Formula & Case & Functional & Result \\
\hline
intermediate for Ge-O bond breaking in aqueous H$_3$PO$_4$ etching of SiGe (cluster model GeH(SiH$_3$)$_2$-OH) & 3 further explicit waters, etchant at 1 mol/L, associative path; at this point: adduct & ωB97M-V/SMD//B3LYP-D4 & Wiberg index of the scissile Ge–O bond to the leaving group 0.15; IAO charge on the central Ge atom 0.45 e; IAO partial charge of the leaving oxygen atom -0.76 e \\
first transition state in the aqueous cleavage of the Ge-O bond of Ge(OH)F2-OSiH3 (a cluster model of SiGe's oxide) by HF & 3 further explicit waters, etchant at 1 mol/L, associative path; at this point: Ge-F forms and 2 H transfers & ωB97M-V/SMD//B3LYP-D4 & Wiberg index of the scissile Ge–O bond to the leaving group 0.75; IAO charge on the central Ge atom 1.88 e; IAO partial charge of the leaving oxygen atom -0.96 e; Ge-F WBO (bond being formed) 0.14 \\
first intermediate in the aqueous cleavage of the Ge-O bond of Ge(OH)3-OSiH3 (a cluster model of SiGe's oxide) by OH⁻ & 4 further explicit waters, etchant at 1 mol/L, associative path; at this point: adduct & ωB97M-V/SMD//B3LYP-D4 & Wiberg index of the scissile Ge–O bond to the leaving group 0.61; IAO charge on the central Ge atom 1.71 e; IAO partial charge of the leaving oxygen atom -1.01 e \\